First-principles data

| formula | system | theory | remark | result |
|---|---|---|---|---|
| a-SiCN:H with 21 at.% H (modeled as Si₄₆N₃₂C₂₆H₂₈) | reaction Si-C + H2 → Si-H + H-C of one molecule with one Si-C bond, minimum over the sampled bonds of this type | PBE0-D3(BJ) on r2SCAN+rVV10 geometries | barely checked against measurements; the glass is a bond-switching model; this glass's gap and easiest reactions may be those of defects; probably about 0.2 eV too low, to judge by coupled cluster on molecules | transition-state energy relative to the gas-phase molecule and pristine glass 1.26 eV |
| amorphous SiO2 with 4.1 F per nm² | etch step (*O)2SiF2 + HF(g) + HF(g) → (*O)SiF3 + *OH + HF(g) (HF breaking the Si-O back bond, with a second HF as the proton's relay; once the site has reacted with 1 HF), at the Si that starts bonded to F at 1.56, F at 1.57, O at 1.60 and O at 1.60 Å, whose 1.60 Å bond breaks, 1.45 nm² cell | r2SCAN+rVV10 | one edge is a state of the slab's back; one patch of a glass that a learned potential made; one site of one small amorphous model; the surface is metastable, as it has a lower form | lowest unoccupied energy level of the slab relative to vacuum after the reaction step and removal of any gaseous product -2.14 eV |